Calculated properties

crystal & symmetry & case & functional & theoretical lowest direct bandgap [eV] \\
\hline
Mo$_2$O$_2$ICl$_7$ & P1 & +1.5% biaxial strain in (100), no Poisson relaxation & TPSSh & 1.223 \\
SiSSe & Pmm2 & - & LDA & 0.487 \\